Crystal  Symmetry  Method  Result
RhMoZr2  #225  r2SCAN meta-GGA  unscreened plasma energy of free electrons 5.28 eV; lowest plasmon 11.38 eV; plasmonic quality −ε1/ε2 at 633 nm 0.10; sunlight absorbed by an opaque piece 39 %; daylight through a 10 nm film 22 %; mean interband ε2 from 800 to 2500 nm 39
Nb4Ba3O12  #229  r2SCAN meta-GGA  unscreened plasma energy of free electrons 3.59 eV; lowest plasmon 1.75 eV; width of clear window above plasmon 2.18 eV; sunlight absorbed by an opaque piece 55 %; daylight through a 10 nm film 98 %; mean interband ε2 from 800 to 2500 nm 1.1
Ti4Mo2Al3  C2/m  r2SCAN meta-GGA  unscreened plasma energy of free electrons 3.08 eV; least unscreened plasma energy over polarisations 2.48 eV; lowest plasmon 18.09 eV; sunlight absorbed by an opaque piece 42 %; daylight through a 10 nm film 20 %; width of hyperbolic range 0.00 eV
MgCa2Si2  #127  r2SCAN meta-GGA  unscreened plasma energy of free electrons 3.20 eV; least unscreened plasma energy over polarisations 2.99 eV; lowest plasmon 13.47 eV; sunlight absorbed by an opaque piece 56 %; daylight through a 10 nm film 41 %; width of hyperbolic range 0.00 eV
GaIrTh  #189  r2SCAN meta-GGA  unscreened plasma energy of free electrons 3.24 eV; least unscreened plasma energy over polarisations 2.99 eV; lowest plasmon 15.21 eV; sunlight absorbed by an opaque piece 44 %; daylight through a 10 nm film 26 %; width of hyperbolic range 0.00 eV
Y3Ca  #187  r2SCAN meta-GGA  unscreened plasma energy of free electrons 1.77 eV; least unscreened plasma energy over polarisations 0.92 eV; lowest plasmon 11.04 eV; plasmonic quality −ε1/ε2 at 633 nm 0.16; sunlight absorbed by an opaque piece 45 %; daylight through a 10 nm film 27 %
Bi3Pd12Sc  #123  r2SCAN meta-GGA  unscreened plasma energy of free electrons 2.98 eV; least unscreened plasma energy over polarisations 1.81 eV; plasmonic quality −ε1/ε2 at 633 nm 0.03; sunlight absorbed by an opaque piece 39 %; daylight through a 10 nm film 15 %; width of hyperbolic range 0.00 eV
Sc2NbC2  C2/c  r2SCAN meta-GGA  unscreened plasma energy of free electrons 2.75 eV; least unscreened plasma energy over polarisations 2.21 eV; lowest plasmon 15.99 eV; sunlight absorbed by an opaque piece 55 %; daylight through a 10 nm film 41 %; width of hyperbolic range 0.00 eV
Ba2Rh3IrSn4  P-4m2  r2SCAN meta-GGA  unscreened plasma energy of free electrons 3.45 eV; least unscreened plasma energy over polarisations 1.76 eV; lowest plasmon 11.60 eV; plasmonic quality −ε1/ε2 at 633 nm 0.17; sunlight absorbed by an opaque piece 40 %; daylight through a 10 nm film 33 %
AlMnRu2  #225  r2SCAN meta-GGA  unscreened plasma energy of free electrons 2.55 eV; lowest plasmon 20.09 eV; sunlight absorbed by an opaque piece 40 %; daylight through a 10 nm film 15 %; mean interband ε2 from 800 to 2500 nm 47
LaNiIr2Al4  R-3m  r2SCAN meta-GGA  unscreened plasma energy of free electrons 4.18 eV; least unscreened plasma energy over polarisations 2.57 eV; lowest plasmon 16.09 eV; plasmonic quality −ε1/ε2 at 633 nm 0.22; sunlight absorbed by an opaque piece 41 %; daylight through a 10 nm film 30 %
Zn2CuPd8  #12  r2SCAN meta-GGA  unscreened plasma energy of free electrons 4.00 eV; least unscreened plasma energy over polarisations 3.56 eV; plasmonic quality −ε1/ε2 at 633 nm 0.50; sunlight absorbed by an opaque piece 33 %; daylight through a 10 nm film 25 %; width of hyperbolic range 0.00 eV
NiCu4Au3  I4/mmm  r2SCAN meta-GGA  unscreened plasma energy of free electrons 6.47 eV; least unscreened plasma energy over polarisations 6.30 eV; plasmonic quality −ε1/ε2 at 633 nm 0.88; sunlight absorbed by an opaque piece 29 %; daylight through a 10 nm film 30 %; width of hyperbolic range 0.00 eV
Pd4Sr3Sb4  #47  r2SCAN+rVV10  unscreened plasma energy of free electrons 3.30 eV; least unscreened plasma energy over polarisations 2.96 eV; lowest plasmon 12.74 eV; sunlight absorbed by an opaque piece 55 %; daylight through a 10 nm film 43 %; width of hyperbolic range 0.00 eV
PdPtAu2  R3m  r2SCAN meta-GGA  unscreened plasma energy of free electrons 6.28 eV; least unscreened plasma energy over polarisations 5.52 eV; lowest plasmon 22.68 eV; plasmonic quality −ε1/ε2 at 633 nm 0.49; sunlight absorbed by an opaque piece 31 %; daylight through a 10 nm film 23 %
Sn2ZnIr2  #71  r2SCAN meta-GGA  unscreened plasma energy of free electrons 5.43 eV; least unscreened plasma energy over polarisations 4.79 eV; lowest plasmon 14.83 eV; plasmonic quality −ε1/ε2 at 633 nm 0.29; sunlight absorbed by an opaque piece 43 %; daylight through a 10 nm film 42 %